1. Fe6CoMn2Ni3 (P4mm): PET-OMat-S (machine-learned potential) mean atomic volume 11.2 Å3/atom
2. MoCs2OCl5 (I4mm, tetragonal): DFT-HSE06 mean atomic volume 31.7 Å3/atom